{"formula": "unsupported (101) nanosheet comprising 6 cationic layers of t-Hf₀.₅Zr₀.₅O₂ (P42/nmc)", "case": "indexed on a 3.6 × 3.6 × 5.2 Å cell, Hf and Zr in alternate planes, bare, doped with 1 Si for Hf per 45 Å² cell, dopants in the outermost cation layer", "xc": "PBEsol on r2SCAN+rVV10 geometries", "remark": "the same calculation in r2SCAN+rVV10 missed its lab check; the doped film is only metastable", "E_seg (vs. middle of the slab, negative = favorable) [eV per Si]": -0.201}
{"formula": "polar o-phase (Pca21) ZrO₂ (111) film with 6 layers of metal ions and vacuum on both sides", "case": "1 Si_Zr per 1×2 surface cell (92 Å²) in cation layer 1 from the P− surface, 2 × (OH⁻ on P+, H⁺ on P−) adsorbed per cell, polar axis ∥ [001]", "xc": "r2SCAN+rVV10", "remark": "this method missed its lab check", "E_seg (vs. middle of the slab, negative = favorable) [eV per Si]": -1.466}